First-principles data

At the PW91 level, W3MoSe5STe2 (Pm, no. 6) (remark: doubtful: it includes the strain energy of another functional's geometry) shows a ΔE_mix vs. Pm W3MoS6Te2 and Pm W3MoSe6Te2 of 6.246 meV atom⁻¹.